formula, symmetry, functional, shear modulus [GPa], Young's modulus [GPa]
monoclinic Ta₂SmLaO₈, P2₁, DFT-r2SCAN, 52, 140